Calculated properties

PET-MAD-S 1.6 (machine-learned potential) predicts that tetragonal FrBa2F5 (space group I4/mmm, #139) has a lowest zone-center optical phonon frequency (negative if imaginary) of -71.98 1/cm.
DFT-r2SCAN gives LaZn4 (space group I4/mmm) a mass per unit volume of 7.025 g/cm3, a mean NN distance of 2.578 Å, a lattice constant a of 6.251 Å, a length of lattice vector c of 4.845 Å and a mean bond length between the Zn site and its 9 nearest neighbours of 2.877 Å.
DFT-r2SCAN gives monoclinic Hg3In3As2PSe3 (space group Cm, #8) a lowest zone-center optical phonon frequency (negative if imaginary) of 26.73 1/cm.
B1WC predicts that orthorhombic CoSiO3 (space group Pmma, #51) has a total magnetic moment per atom of 0.60 μ_B/atom.
DFT-HSE06 predicts that monoclinic ordered Hg0.5Zn0.5Se (space group Cm, #8) (at 4 GPa) has a theoretical band gap Eg of 1.06 eV.
DFT-r2SCAN gives tetragonal Mo2Si (space group I4/mmm, #139) a basal-plane ρe-ph at 300 K of 38.83 μΩ cm, a phonon contribution to the c-axis resistivity at 300 K of 38.26 μΩ cm, a λ of 0.919 and an electron mean free path at 300 K of 2.881 nm.
DFT-r2SCAN gives C49 HfSi2 (+0.5% biaxial strain in the (010) plane) a longest Hf bond length in the first coordination shell of 2.949 Å and an out-of-plane strain ε⊥ for the (010) orientation of -0.431 %.
DFT-PBEsol predicts that ZrAu2 (space group I4/mmm) (on the lattice of NbAu2) has a theoretical band gap Eg of 0.00 eV.
PET-OMAD-S+D3(BJ) (machine-learned potential) gives rhombohedral MgGa4As4Se (space group R3m, #160) a K0 of 65 GPa.
DFT (LDA) gives CdZn3Se4 (space group P-4m2) (+1.5% biaxial strain in the (110) plane) (remark: without LO-TO splitting) a highest phonon wavenumber at q = 0 (without LO–TO splitting) of 236 1/cm.
DFT-r2SCAN predicts that Li2CaMgBr4Cl2 (space group P1) (+2% uniaxial strain along [010], other dimensions held) has an ε(0) of 9.0.
RPA@r²SCAN gives V4Cr (space group I4/m) (remark: doubtful: it includes the strain energy of another functional's geometry) a ΔEf of -0.01 eV/atom.
DFT-HSE06 gives tetragonal La4Al2O (space group I4/mmm, #139) a stiffness matrix element C33 of 72.45 GPa, a stiffness matrix element C44 of 16.90 GPa and a νH of 0.296.
DFT-r2SCAN gives orthorhombic Ga5N4Sb (space group Imm2, #44) a lowest zone-center optical phonon frequency (negative if imaginary) of 44.30 1/cm.
DFT-r2SCAN gives InAl2P3 (space group I-4m2) (+2% uniaxial strain along [001]) a strain energy of 2.233 meV/atom and a tension-positive uniaxial stress of 1.675 GPa.
PET-MAD-S 1.6 (machine-learned potential) predicts that AgCu2Al2 (space group P3m1) has a ΔEf of -0.10 eV/atom.